Simulation summary

Task: estimate the DFT-LDA result for a (11-20)-oriented intermetallic Ni$_2$CuIn$_2$ surface in P3m1 (film 6.3 angstroms in thickness) (remark: doubtful: it includes the strain energy of another functional's geometry).
Answer: surface energy 1.4 J/m2

Q: What does HSE06 hybrid DFT give for a (110)-oriented intermetallic TaMnRuGa surface in F-43m (film 4.3 angstroms in thickness) (remark: doubtful: it includes the strain energy of another functional's geometry)?
A: The surface energy is 1.5 J/m2.

Q: What does GGA-PBEsol give for a (100)-oriented intermetallic BaNi$_2$Ga$_2$ surface in I4/mmm (film 4.2 angstroms in thickness)?
A: The calculated band gap is 0.0 eV.

Task: estimate the GGA-PBEsol result for a neutral magnesium vacancy defect (VMg) (13-fold site) in intermetallic Mg$_6$YAg$_4$ in P-6m2 (33-atom supercell, elemental reference states) (remark: doubtful).
Answer: formation energy 1.4 eV

Task: estimate the r2SCAN+D3(BJ)-ATM result for the lanthanum yttrium scandium oxide LaYSc$_2$O$_6$ in Pmn2$_1$.
Answer: electron effective mass 1.82 m_e

Q: What does r2SCAN meta-GGA give for a neutral hafnium vacancy defect (VHf) in Hf$_2$Ti$_2$C$_3$N in R-3m (32-atom supercell, elemental reference states)?
A: The formation energy is 8.5 eV.

Q: What does DFT-LDA give for a slab model of the (0001) surface of scandium iridium silicide Sc$_4$Ir$_2$Si (roughly 15 angstroms thick, using the ordered phase's crystallographic axes, outermost scandium atoms replaced by yttrium)?
A: The density of states within about 0.2 eV of the Fermi level is 0.504 states/eV per atom.

Task: estimate the GGA-PBEsol result for K4Li2AlGaP4 in I222.
Answer: density 2.393 g/cm³, mean distance to the nearest neighbour 2.728 Å, lattice constant a 6.080 Å, lattice constant b 6.083 Å, lattice constant c 14.66 Å and mean distance from Al to its 4 nearest neighbours 2.423 Å

Task: estimate the HSE06 hybrid DFT result for Zr$_3$PtRhPdAlIn$_2$ in Pm.
Answer: density of states within about 0.4 eV of the Fermi level 0.239 states/eV per atom

Q: What does GGA-PBEsol give for a (100)-oriented intermetallic Pu$_2$Ni$_2$In surface in P4/mbm (film 7.1 angstroms in thickness) (remark: not the ground state)?
A: The density of states within about 0.2 eV of the Fermi level is 3.359 states/eV per atom, the spin polarisation near the Fermi level is 84.36 % and the largest spin moment on one atom is 4.929 μB.

Q: What does r2SCAN meta-GGA give for a (11-20)-oriented intermetallic FeCo$_2$Ni$_4$ surface in R3m (film 4.9 angstroms in thickness)?
A: The density of states within about 0.2 eV of the Fermi level is 0.932 states/eV per atom, the spin polarisation near the Fermi level is -63.40 % and the largest spin moment on one atom is 3.277 μB.

Task: estimate the GGA-PBEsol result for a (10-10)-oriented intermetallic Sc$_3$PtGa$_2$Al$_3$ surface in P-62m (film 5.8 angstroms in thickness).
Answer: surface energy 1.8 J/m2